[r2SCAN+rVV10] a-SiLiYOx (Si:Li:Y = 55:33:12) (remark: a learned potential made the glass; this method failed its lab check; its conductivities tend to be low): Allen-Feldman thermal conductivity (100 K) = 0.424 W/(m K), Allen-Feldman thermal conductivity (150 K) = 0.593 W/(m K), Allen-Feldman thermal conductivity (200 K) = 0.712 W/(m K), Allen-Feldman thermal conductivity (250 K) = 0.797 W/(m K), Allen-Feldman thermal conductivity (400 K) = 0.947 W/(m K), Allen-Feldman thermal conductivity (500 K) = 1.00 W/(m K)
[r²SCAN] Mo–Zr–Co amorphous alloy (52 at.% Mo, 36 at.% Zr and 12 at.% Co) (remark: a learned potential made the glass; this method failed its lab check): vibrational thermal conductivity at 300 K = 0.67 W/(m K)
[HSE06] a-AlN (atomic ratio Al:N = 50:50), Ge_Al, mean over sites (remark: this method failed its lab check in oxides; a learned potential made the glass): effective correlation energy U (charge 0) = -0.42 eV
[r2SCAN+rVV10] a-Ge–Te–S (30 at.% Ge, 21 at.% Te and 49 at.% S) (remark: a learned potential made the glass; this method failed its lab check; its conductivities tend to be low): Allen-Feldman thermal conductivity (100 K) = 0.134 W/(m K), Allen-Feldman thermal conductivity (150 K) = 0.148 W/(m K), Allen-Feldman thermal conductivity (200 K) = 0.155 W/(m K), Allen-Feldman thermal conductivity (250 K) = 0.160 W/(m K), Allen-Feldman thermal conductivity (400 K) = 0.165 W/(m K), Allen-Feldman thermal conductivity (500 K) = 0.167 W/(m K)
[r2SCAN+rVV10] a-B–N (74 at.% B and 26 at.% N, mass density 2.911 g cm⁻³) (remark: a learned potential made the glass; this method failed its lab check; its conductivities tend to be low): Allen-Feldman thermal conductivity (100 K) = 0.492 W/(m K), Allen-Feldman thermal conductivity (150 K) = 0.935 W/(m K), Allen-Feldman thermal conductivity (200 K) = 1.37 W/(m K), Allen-Feldman thermal conductivity (250 K) = 1.74 W/(m K), Allen-Feldman thermal conductivity (400 K) = 2.48 W/(m K), Allen-Feldman thermal conductivity (500 K) = 2.75 W/(m K)
[r2SCAN+rVV10] amorphous silicon yttrium oxide (Y/(Si+Y) = 0.23) (remark: a learned potential made the glass): electronic dielectric constant = 2.52, static dielectric constant = 6.33
[r2SCAN+rVV10] amorphous titanium zirconium oxide (Zr/(Ti+Zr) = 0.44) (remark: a learned potential made the glass): harmonic heat capacity (500 K) = 0.668 J/(g K), harmonic heat capacity (600 K) = 0.693 J/(g K)
[r2SCAN+rVV10] a-As–Te–Se (45 at.% As, 29 at.% Te and 26 at.% Se) (remark: a learned potential made the glass; this method failed its lab check; its conductivities tend to be low): Allen-Feldman thermal conductivity (100 K) = 0.125 W/(m K), Allen-Feldman thermal conductivity (150 K) = 0.130 W/(m K), Allen-Feldman thermal conductivity (200 K) = 0.133 W/(m K), Allen-Feldman thermal conductivity (250 K) = 0.134 W/(m K), Allen-Feldman thermal conductivity (400 K) = 0.135 W/(m K), Allen-Feldman thermal conductivity (500 K) = 0.135 W/(m K)